a free-standing (111) film of 5 cation layers cut from polar orthorhombic (Pca21) Hf0.5Zr0.5O2, polar axis c, Hf and Zr in alternate planes, with 1 × (Cl⁻ added on the positive face and H⁺ added on the negative face) per 45 Å² cell by LDA on r2SCAN+rVV10 geometries (remark: not checked against measurements) => surface energy (mean of both faces, relative to the crystal and free HCl at 0 K) 1.08 J/m2, energy relative to the bulk monoclinic (P21/c) phase and free HCl at 0 K 350.7 meV per cation, energy of the crystal that it was cut from relative to the bulk monoclinic (P21/c) phase 43.3 meV per cation, energy change from the bare film (per pair of charges put on the faces, taking up HCl, negative if favorable) -2.862 eV
wurtzite AlN alloyed with Mg and Hf at 16.7% and 16.7% of the cation sites, respectively, zero pressure, one Al32Mg8Hf8N48 SQS, single-domain state by r2SCAN+rVV10 (remark: not checked against measurements) => elastic constant C11 313 GPa, elastic constant C12 140 GPa, elastic constant C13 122 GPa, elastic constant C33 232 GPa, elastic constant C44 101 GPa
slab model of the monoclinic ZrO2 (011) surface (P21/c, free-standing, 8 cation layers), 38 Å² surface cell, 2 × (one O swapped for 2 F) on each of the top and bottom faces by LDA on r2SCAN+rVV10 geometries (remark: not checked against measurements) => surface energy (mean of both faces, relative to the crystal and free HF and H2O at 0 K) -0.43 J/m2, energy relative to the bulk monoclinic (P21/c) phase and free HF and H2O at 0 K -127.4 meV per cation, energy change from the bare film (per O replaced by 2 F, taking up HF and giving off H2O, negative if favorable) -2.509 eV, magnitude of the difference between its faces' vacuum levels 0.01 eV
ferroelectric LiO3Ta, As substitutional on O by r2SCAN => Bader charge of the As atom (defect charge +3) 0.91 e, Bader charge of the As atom (defect charge +1) -0.27 e, Bader charge of the As atom (defect charge -1) -1.19 e